DFT results

gas-phase reaction Sc(dmap)3 + H2O → Sc(OH)(dmap)2 + Hdmap, dmap: 1-dimethylamino-2-propoxo
functional: ωB97M-V//PBE0-D3(BJ)
remark: not checked against measurements; the saddle lies below the separated products; the reactants first form a complex; the barrier from the reactants' complex may be much higher
ΔH‡ (298 K), one step, relative to separated reactants: -23.7 kJ/mol
one-step free-energy barrier at T = 298 K and p = 1 bar, measured from the isolated reactants: 28 kJ/mol
one-step free-energy barrier at T = 500 K and p = 1 bar, measured from the isolated reactants: 62 kJ/mol
one-step free-energy barrier at T = 700 K and p = 1 bar, measured from the isolated reactants: 96 kJ/mol

amorphous In-Ga-Zn oxide (In:Ga:Zn = 5:1:6), O atom (bonded to 1 In and 3 Zn; 3.74 Å from the defect) at interstitial H (charge -1; as H on metal; nearest metals Zn at 1.6 Å, In at 2.0 Å, Zn at 3.0 Å, Ga at 3.1 Å and Zn at 3.2 Å)
functional: r²SCAN
remark: such values missed their lab check; a learned potential made the glass; usually not the lowest form at this charge
nuclear quadrupole coupling constant C_Q of ¹⁷O: -2.81 MHz
η (EFG): 0.58

C₉₆H₅₄ model of a-C:H at 36 at% H, one He atom, lowest-energy interstitial site of one cell, centre 2.37 Å from the nearest pristine host atom, shortest contact with the host He···H 2.40 Å
functional: r2SCAN+rVV10
remark: not checked against measurements; the glass is a bond-switching model
E_sol (vs. free gas, < 0 if bound): 0.00 eV
change in zero-point energy on dissolution: 0.03 eV

rutile GeO2 (P42/mnm), As on Ge's site next to N on O's site, charge 0
functional: r²SCAN
remark: such values missed their lab check
O 1s binding-energy shift from the defect-free crystal in the initial-state approximation (average of 2 atoms 2.9 Å from the defect center): -0.14 eV
O 1s binding-energy shift from the defect-free crystal in the initial-state approximation (average of 2 atoms 3.0 Å from the defect center): -0.10 eV
O 1s binding-energy shift from the defect-free crystal in the initial-state approximation (average of 2 atoms 3.5 Å from the defect center): -0.14 eV
initial-state O 1s BE shift vs. pristine bulk (one atom, 3.6 Å from defect center): -0.09 eV
initial-state Ge 2p BE shift vs. pristine bulk (one atom, 3.6 Å from defect center): 0.17 eV

SiH3(NEt2) adsorbed on Si(100)-(2×1), with one Cl on each dimer atom, coverage 0.85 per nm², intact
functional: rev-vdW-DF2//r2SCAN+rVV10
remark: not checked against measurements
binding energy to the surface (negative if bound): -0.36 eV

SiCl₄ on Cl- and NH-terminated β-Si₃N₄(0001) (6.0 and 6.0 per nm², respectively), molecular adsorbate, areal density 0.67 nm⁻²
functional: RPA@PBEsol//r2SCAN+rVV10
remark: not checked against measurements
binding energy to the surface (negative if bound): -0.26 eV

GeAsSe (Pnna), interstitial N
functional: HSE
d_NN(N–As) at q = +1: 1.86 Å
d_NN(N–As) at q = 0: 1.84 Å
d_NN(N–Ge) at q = -1: 1.87 Å

pristine W(110) compared with an amorphous Si₃N₄ surface carrying 4.3 NH₂ and 4.3 NH groups per nm², initial uptake of HfI4 after the inhibitor acetylacetone (enol) (100 Pa; a full layer wherever it stays), precursor supplied at 10 Pa
functional: transition-state theory on r2SCAN+rVV10 (no better than guessing on published processes)
remark: this method missed its lab check on sticking probabilities; first steps on ideal surfaces, not a film's selectivity; one patch of a glass that a learned potential made; the slab has a lower form; this approach missed its lab check on selectivity; uptake on Si3N4 may be too high
log10 of the ratio of the uptake rate on W(110) to that on Si₃N₄ at 150 °C: -17.8

gas-phase dissociative ionization e⁻ + SiMe(NEt2) → Si(NEt2) + CH3⁺ + 2 e⁻
functional: B2GP-PLYP-D3(BJ)//ωB97X-D3(BJ)
remark: not checked against measurements
thermochemical threshold E_th(0 K): 12.76 eV

Si adatom on Mo/Si-terminated A15 Mo3Si(100), ideal surface with the energetically preferred termination
functional: r2SCAN + transition-state theory with r2SCAN vibrations
remark: this method missed its lab check on pure metals' adatoms
defect diffusion coefficient at 300 °C along the faster of two perpendicular surface axes (log10 of the value in cm²/s): -8.1
common logarithm of the thickness–diffusivity product δD (cm³/s) for surface mass transport at 100 °C, stoichiometric crystal, faster of two perpendicular surface directions: -28.0
common logarithm of the thickness–diffusivity product δD (cm³/s) for surface mass transport at 300 °C, stoichiometric crystal, faster of two perpendicular surface directions: -21.7
common logarithm of the thickness–diffusivity product δD (cm³/s) for surface mass transport at 400 °C, stoichiometric crystal, faster of two perpendicular surface directions: -19.9

gas-phase dissociation AlEt2Cl → AlEt2 + Cl
functional: CCSD(T)//ωB97X-D3(BJ)
remark: not checked against measurements
energy required to break the bond at T = 0 K: 5.27 eV

methyl-functionalized amorphous SiO₂ (model of SiOCH) with 2.8 Si-CH₃/nm² and 1.4 OH/nm², (dimethylamino)dimethyl(octyl)silane adsorbed, lateral cell area: 2.90 nm²
functional: ωB97M-V//r2SCAN+rVV10
remark: not checked against measurements; one patch of a glass that a learned potential made; the slab may have a lower form
energy change on adsorption of the intact molecule (negative if bound): -1.16 eV

the gas-phase reaction Hf(iBu)(OMe)3 → HfH(OMe)3 + Me2C=CH2
functional: PBE0-D3(BJ)
remark: not checked against measurements
ΔH‡_298K for a single step: 130.6 kJ/mol
ΔS^‡ for one step at 298 K, 1 bar: -7 J/(mol K)

otherwise bare Si(001)-2×1 with one Ge atom in the nearest like top site that isn't bonded to the site, reaction SiH3* → SiH2* + H* (decomposition of an adsorbed fragment; the group's H moves to a surface Si atom that is three or more bonds from its site, and its Si atom bonds to a surface Ge atom that is two bonds from its site) at the two atoms of one dimer (Si-SiH3 and Si-H), 2.36 nm² slab cell
functional: rev-vdW-DF2//r2SCAN+rVV10
remark: r2SCAN+rVV10 missed its lab check on barriers; a spin crossing wasn't calculated; a structure isn't fully relaxed
activation energy: 1.03 eV
activation energy of the reverse reaction: 1.08 eV

anatase titanium dioxide, point defect N_O, charge 0, spin 1/2, about C2v symmetry, nucleus: O with 3 Ti at 1.91 to 1.97 Å, 3.83 Å from the atom with the most spin, mean of 2 alike
functional: PBEsol on HSE06 geometries
remark: this charge is never the stable one
a_iso(¹⁷O): 1.56 MHz
anisotropic part b of the ¹⁷O hyperfine interaction (A∥ = a_iso + 2b): 0.24 MHz
nuclear quadrupole coupling constant of ¹⁷O: -0.66 MHz
net unpaired spin inside the atomic Voronoi polyhedron: 0.000 electrons

the reaction MoO(NH2)Cl3* → MoO(NH2)Cl2* + Cl* on Mo/N-terminated β-Mo2N(001)
functional: optB88-vdW//rev-vdW-DF2
remark: the same calculation in rev-vdW-DF2 missed its lab check
activation barrier relative to the adsorbed reactant: 0.15 eV

the reaction Ni(EtCp)2* + H* → Ni(EtCp)* + EtCpH* on Al/Ni-terminated NiAl(110), EtCpH: 1-ethylcyclopentadiene
functional: harmonic transition-state theory on r2SCAN+rVV10//rev-vdW-DF2
remark: the same calculation in rev-vdW-DF2 missed its lab check on barriers; the path may rise further; only an estimate, as no saddle converged
log₁₀(k_1/s⁻¹), forward step, per site with θ = 1 for each adsorbed reactant, T = 200 °C: 1.3
log₁₀(k_1/s⁻¹), forward step, per site with θ = 1 for each adsorbed reactant, T = 300 °C: 3.5
log₁₀(k_1/s⁻¹), forward step, per site with θ = 1 for each adsorbed reactant, T = 400 °C: 5.0
log10 of the backward rate constant in site⁻¹ s⁻¹ at 300 °C and unit coverages: -6.3

hydroxylated monoclinic ZrO2(-111), with 4.5 bridging OH per nm², C atom (in C6H4N3; bonded to N and 2 C; one of 2 alike) of reacted benzotriazole (split into C6H4N3 (on Zr) and H (on O)), coverage 0.75 per nm²
functional: r2SCAN ΔSCF on r2SCAN+rVV10 geometries
remark: not checked against measurements; other products may be lower
core-level C 1s binding-energy shift (relative to C bonded to N and 2 C in gaseous benzotriazole, 1.36, 1.39 and 1.41 Å from its heavy neighbours): -1.59 eV
initial-state part of the C 1s shift (relative to C bonded to N and 2 C in gaseous benzotriazole, 1.36, 1.39 and 1.41 Å from its heavy neighbours): -0.41 eV
final-state (screening) part of the C 1s shift (relative to C bonded to N and 2 C in gaseous benzotriazole, 1.36, 1.39 and 1.41 Å from its heavy neighbours): -1.18 eV

β-Ga2O3 (C2/m), As on Ga's site, octahedral Ga site, neutral, 1e20 defects/cm³, averaged over directions
functional: r2SCAN + T-matrix and Boltzmann transport
remark: this method missed its lab check
phonon thermal conductivity at room temperature with the defect's mass mismatch but unchanged force constants: 18.7 W/(m K)
lattice thermal conductivity κ_L at room temperature including only the force-constant perturbation of the defect: 16.7 W/(m K)

gaseous RuH(C2H5)(CH3O)Cp(CO)
functional: ωB97X-D3(BJ)
remark: a species has a lower, rearranged form
molecular dipole moment: 3.68 D

4H-SiC (P63mc), Cd on Si's site, on the hexagonal site of Si, net spin 2 μB at charge 0 and 1 μB at charge -1
functional: HISS
remark: this method missed its lab check
ε(0/1−) − E_v: 1.14 eV
E_c − ε(0/1−): 2.54 eV

clean AlN(10-10), band of the Al-N stretch of NH bonded to Al and N (mixed with the skeletal bend at NH2 bonded to Al and N; one mode per cell) at the reacting site after the step N2H4(g) → N2H3* + H* (at two bonded surface atoms (bare Al and bare N)), lateral cell size 1.2 nm²
functional: rev-vdW-DF2
remark: the product may have lower forms
vibrational frequency in the harmonic approximation: 643 cm^-1

pristine α-Al₂O₃(0001), surface Al atom (bonded to 5 O; 1.1 Å below the adsorbate-free surface's top heavy atom; one of 2 alike) beside reacted NF3 (split into NO (with O from the slab, with no bond to the surface) and 3 × F (on Al)), 0.73 nm⁻² coverage
functional: HSE06 ΔSCF on r2SCAN+rVV10 geometries
remark: its lab check passed, but had no case like this; other products may be lower
Al 2p3/2 binding energy shift relative to the substrate peak: 0.13 eV

electron-attachment-induced fragmentation of vapor-phase AlOCl₂ into AlOCl⁻ and neutral Cl
functional: ωB97M-V//ωB97X-D3(BJ)
remark: not checked against measurements
thermochemical threshold E_th(0 K): 1.70 eV

amorphous In-Zn oxide (In:Zn = 1:1), Zn atom (bonded to 4 O; 2.87 Å from the defect) at interstitial H (charge +1; as a hydroxyl; nearest metals Zn at 2.3 Å, Zn at 2.5 Å, In at 2.6 Å, Zn at 2.9 Å and In at 2.9 Å)
functional: r²SCAN
remark: such values missed their lab check; a learned potential made the glass
nuclear quadrupole coupling constant C_Q of ⁶⁷Zn: -14.8 MHz
η (EFG): 0.85

SiO₂/Ir(110) interface with fcc Ir and a thin melt-quenched SiO₂ layer, layer loading 38 atoms per square nanometre, mean of 2 model structures, 125 Å² cell in plane
functional: PBEsol + Boltzmann transport
remark: the same calculation in r2SCAN missed its lab check; a learned potential made the layer
diffusivity of surface scattering, 1 - p (0 if perfectly specular): 0.786
one surface's contribution to (ρ − ρ_0)d in a thick film, averaged over all current directions: 5.46 μΩ cm nm
surface-scattering contribution to the resistivity–thickness product per surface, thick-film limit, current along [11̄0]: 4.39 μΩ cm nm
surface-scattering contribution to the resistivity–thickness product per surface, thick-film limit, current along [001]: 6.53 μΩ cm nm

LaF₃ surface with (0001) orientation, reaction La(OCH3)2* + F* + Si(CH3)3(OCH3)(g) → La(OCH3)3* + SiF(CH3)3(g) at a top La atom (originally bonded to 9 F), lateral cell area of 1.33 nm²
functional: rev-vdW-DF2//r2SCAN+rVV10
remark: not checked against measurements
reaction energy of the ligand uptake step: 0.09 eV

an O vacancy in amorphous In-Ga-Zn oxide (In:Ga:Zn = 10:1:1), 177-atom sample no. 2
functional: DD-PBE0
remark: a learned potential made the glass; not checked against measurements
E_CBM − ε(+2/0), each charge state in its own ground-state site: -0.38 eV

a-InZnO (In:Zn = 1:5), Zn atom (bonded to 4 O; 3.73 Å from the defect) at an O vacancy (charge +2; the missing O was bonded to 4 Zn; nearest metals Zn at 2.1 Å, Zn at 2.5 Å, Zn at 2.6 Å, Zn at 2.7 Å and Zn at 3.7 Å)
functional: HSE06 on r2SCAN geometries
remark: such values missed their lab check; a learned potential made the glass; includes a lasting rearrangement of the glass
nuclear quadrupole coupling constant C_Q of ⁶⁷Zn: 22.4 MHz

vapor-phase elimination of atomic F from C₃F₃ to give CFCCF, parent molecule: trifluoropropargyl radical
functional: B2GP-PLYP-D3(BJ)//ωB97X-D3(BJ)
remark: not checked against measurements; a ground state's spin is unsure
energy required to break the bond at T = 0 K: 4.57 eV

bare W(110), reaction [C4H7O]* + Hf(OtBu)4 → OtBu* + [C4H7O]Hf(OtBu)3* (Hf(OtBu)4 = tetrakis(tert-butoxo)hafnium) at a full inhibitor layer of butanal (bound by butanal → C4H7O* + ½ H2; 4.0 per nm²), 1.48 nm² cell, gas at 10 Pa
functional: transition-state theory on optB88-vdW//r2SCAN+rVV10
remark: not checked against measurements; from a constrained structure, not a true saddle; with estimated vibrations
log10 of the surface reaction rate constant relative to the adsorbed state, k in s⁻¹, T = 250 °C: -35.1

the gas-phase reaction Al(nPr)3 → Al(nPr)2 + nPr
functional: PBE0-D3(BJ)
Al-C internuclear distance to the outgoing ligand in the undissociated reactant: 1.972 Å
summed Wiberg-Mayer bond order to the departing ligand: 0.81
relaxed force constant of the cleaved bond, before cleavage: 212 N/m
Bader fragment charge of the leaving ligand before dissociation: -0.76 e
electronic dissociation energy with fragments kept at their geometries in the reactant: 362 kJ/mol